formula; case; theory; remark; net spin magnetic moment in charge state +1 [μB]; nearest-neighbor distance of the H atom, to O, charge state +1 [Å]; IAO charge on the hydrogen atom (q = +1) [e]
H interstitial near the amorphous La2O3/amorphous SiO2 interface; within amorphous La2O3, 1.8 Å off interface 2, attached to 1 O in charge state q = +1, to 3 La in charge state q = -1; HSE; one site in one model; 0.00; 0.960; 0.35